Calculated properties

Q: What does HISS give for an O vacancy with added 2 H near the interface of amorphous Al2O3 on amorphous InGa3Zn2O8 (2.6 Å into the amorphous InGa3Zn2O8 from interface 1) (remark: one site in one model; the passivant doesn't stay bonded at the defect; includes a wider rearrangement of the stack; an unsure charge correction; its depth differs with its charge; the same calculation in HSE06 missed its lab check)?
A: The transition level above valence band of amorphous InGa3Zn2O8 (+4/+2) is 2.70 eV.